Computed values

* Ge–Ge bond cleavage in Ge(GeH₃)₃-GeH₃ (Ge cluster model) by H2O, assisted by H₃PO₄, in aqueous solution, 3 further explicit waters, etchant at 1 mol/L, direct path with no adduct: r2SCAN-D4/SMD//B3LYP-D4 (remark: this method missed its lab check; a structure keeps a stray imaginary mode) relative Gibbs energy of the post-reaction complex (25 °C, separated reactants as zero) 62.2 kJ/mol